Calculations on P on Si's site with added H near the interface of nitrided SiO2 on the polar faces of 4H-SiC (5.8 Å into 4H-SiC from interface 1, Si face (0001) of 4H-SiC against nitrided SiO₂) with HISS (remark: one site in one model; not checked against measurements) yield a hydrogen binding energy (positive when bound, relative to the free atom) for a charge-conserving reaction at q = +1 of -0.36 eV, an energy gain on capture of a neutral H atom from vacuum (Fermi level at the centre of the 4H-SiC gap, positive if exothermic) of -0.02 eV and a H binding energy E_b (free-atom reference, positive if bound, E_F at the 4H-SiC CBM) of 1.81 eV.
With HISS, we obtain for H-decorated O vacancy near the interface of amorphous HfO₂ on amorphous In₂O₃ (5.4 angstroms inside the HfO₂ (amorphous) from interface 1) (remark: one site in one model; the defect moves or rebonds away from this site; a lower structure may be missing; the passivant doesn't stay bonded at the defect; includes a wider rearrangement of the stack; not checked against measurements) an E_b(H) at E_F = E_V of a-In₂O₃ (vs. free H atom, E_b > 0 means bound) of 5.86 eV, a binding energy of H relative to a free H atom (positive if bound), Fermi level at midgap of amorphous In₂O₃ of 4.38 eV and an E_bind of H (isolated-atom reference, positive = stable against loss of the atom), E_F at the amorphous In₂O₃ CBM of 2.90 eV.
With DFT (r2SCAN), we obtain for N_O with added H near the a-Al₂O₃/a-InGaZn₄O₇ interface (6.4 angstroms inside the InGaZn₄O₇ (amorphous) from interface 1) (remark: one site in one model; includes a wider rearrangement of the stack; not checked against measurements) a hydrogen binding energy (positive when bound, relative to the free atom) for a charge-conserving reaction at q = +4 of 3.99 eV.